DFT results

Compound  Symmetry  System  Functional  Remark  Result
MgH2OCl2  Pnma  -  TASK  -  calculated minimum vertical band gap 8.649 eV
PdGeBi  C2/m  (100) surface plane, 8.8 Å slab  PBEsol  -  vacuum work function 4.26 eV
CrTiHf₂C₄  C2/m  (010) surface plane, 6.3 Å slab  r²SCAN  -  DOS within ~0.2 eV of EF 0.375 states/eV per atom; spin polarisation near the Fermi level 8.34 %; highest spin moment of any atom 1.517 μB
Ti5MoRu4  P4/mmm  (110) surface, 8.6 Å film  HSE06  doubtful: it includes the strain energy of another functional's geometry  E_surf 2.92 J m⁻²
hexagonal yttrium indium oxide  P6₃cm  vanadium on the In site, site fraction 1/6  r²SCAN  -  substitution energy E_sub -1.61 eV
arsenic triselenide  C2/m  B on the As site (B_As) (6-fold site), site fraction 1/12  r2SCAN+rVV10  -  substitution energy E_sub 0.81 eV
Zr₂Hf₃InN₄  Cm  -  PET-MAD-S 1.6 (machine-learned potential)  -  transverse wave speed cT in a polycrystalline solid 2.869 km s⁻¹; elastic Debye temperature θD 390.3 K
strontium thioaluminate  Cccm  neutral S-site vacancy (V_S) (site 2 of 2), 28-atom supercell  RS-DDH  -  calculated largest Eg near the Fermi energy 3.303 eV; calculated electronic gap between occupied and empty levels 3.303 eV
ZnAgZr₄  P4/mmm  -  PBEsol  -  volume per atom 20.1 Å³ per atom
Co₉WTa₂  P4/mmm  neutral Ta-site vacancy (V_Ta), 48-atom supercell, referenced to the pure elements  r2SCAN+rVV10  doubtful: it includes the strain energy of another functional's geometry  ΔEf 2.42 eV
Fe₂Sr₂Ca₃BaO₁₂  P-4  -  MS-PBEl  doubtful: it includes the strain energy of another functional's geometry  Ba₂SrFeO₆–Ca₂SrFeO₆ mixing energy (I4/m endmembers as reference) 16.92 meV atom⁻¹
NaO₂Cl  C2/c  (100) surface plane, 14.5 Å slab  HSE12  -  ionization potential 6.51 eV